* GeMg₄Si (P4/mmm): r²SCAN0 calculated electronic band gap 1.16 eV
* Ni₃Sc₂Si (P6₃/mmc): r²SCAN+rVV10 calculated electronic band gap 0.00 eV
* AuCuGa₂Sc₂ (Pmc2₁): GGA-PBEsol calculated electronic band gap 0.00 eV
* Cd₇S₈Zn (Cm): HSE calculated electronic band gap 2.29 eV
* Sc4PdAg3 (P4/mmm), (110) surface, 11.8 Å film: HSE calculated electronic band gap 0.00 eV
* Bi₅SbSe₂Te₇ (Cm), atomically thin sheet, 1 layer: HISS calculated electronic band gap 1.32 eV
* Hf2SnS4Se2 (Cm), sheet, 1 layer: mTASK calculated electronic band gap 1.61 eV
* K2NiO2 (I4/mmm), (110) surface, 11.1 Å film: r²SCAN+rVV10 calculated electronic band gap 1.69 eV
* Al₂Cu (P2₁/m), (010) surface, 9.7 Å film: LDA calculated electronic band gap 0.00 eV [observed: bulk Al2Cu (Al2Cu type, I4/mcm): band gap 0 eV (a metal, no gap)]
* NTa₃Zn₂ (P4₁32), (001) surface, 6.9 Å film: GGA-PBEsol calculated electronic band gap 0.00 eV
* HfPt4S2Se8 (Cm), sheet, 1 layer: HSEsol calculated electronic band gap 1.36 eV
* Al₂As₈GaIn₅ (Amm2): HSE calculated electronic band gap 0.95 eV